DFT results

surface-hydroxylated m-ZrO2(-111) (4.5 OH_br/nm²), surface Zr atom (bonded to 6 O, and to Cl of the adsorbate; 1.5 Å below the adsorbate-free surface's top heavy atom; one of 2 alike) beside intact adsorbed AlCl3, coverage 0.75 × 10¹⁴ cm⁻² by PBEsol ΔSCF on r²SCAN+rVV10 geometries (remark: its lab check passed, but had no case like this; its calibration, in a metal, may not carry over; a bond of the surface opens; less sure for a transition metal in a compound) => BE(Zr 3d5/2) relative to E_vac of the surface prior to adsorption (single-line experimental calibration) 185.83 eV
amorphous InGaZnO4 with 6.9 OH groups/nm², Zr atom (in C4H12N2Zr; bonded to 2 N, and to 3 O of the surface) of the adsorbed product of the step O-H* + O-Zr(NMe2)3* → (O)2Zr(NMe2)2* + HNMe2 (earlier: Zr(NMe2)4 binds at O-H and loses NMe2 as HNMe2), coverage 0.86 × 10¹⁴ cm⁻² by PBEsol ΔSCF on r²SCAN+rVV10 geometries (remark: its lab check passed, but had no case like this; one small patch, and a learned potential made the glass; the surface is metastable, as it has a lower form; its calibration, in a metal, may not carry over; the product may have lower forms; less sure for a transition metal in a compound) => BE(Zr 3d5/2) relative to E_vac of the surface prior to adsorption (single-line experimental calibration) 185.00 eV
amorphous Ta2O5 with 4.7 OH groups/nm², Zr atom (in C7H12NOZr; bonded to O, N and 5 C, and to O of the surface) of the adsorbed product of the step O-Zr(C5H5)(NMe2)2* + H2O → O-Zr(C5H5)(NMe2)(OH)* + HNMe2 (earlier: ZrCp(NMe2)3 binds at O-H and loses NMe2 as HNMe2), coverage 0.79 × 10¹⁴ cm⁻² by PBEsol ΔSCF on r²SCAN+rVV10 geometries (remark: its lab check passed, but had no case like this; one small patch, and a learned potential made the glass; the surface is metastable, as it has a lower form; its calibration, in a metal, may not carry over; the product may have lower forms; less sure for a transition metal in a compound) => BE(Zr 3d5/2) relative to E_vac of the surface prior to adsorption (single-line experimental calibration) 185.56 eV
HfO2(-111) (monoclinic, hydroxylated, 2.3 terminal OH nm⁻² + 2.3 bridging OH nm⁻²), Zr atom (in C9H17N2Zr; bonded to 2 N and 5 C, and to 2 O of the surface) of the adsorbed product of the step O-H* + ZrCp(NMe2)3 → O-Zr(C5H5)(NMe2)2* + HNMe2, coverage 0.76 × 10¹⁴ cm⁻² by PBEsol ΔSCF on r²SCAN+rVV10 geometries (remark: its lab check passed, but had no case like this; its calibration, in a metal, may not carry over; the product may have lower forms; less sure for a transition metal in a compound) => BE(Zr 3d5/2) relative to E_vac of the surface prior to adsorption (single-line experimental calibration) 185.81 eV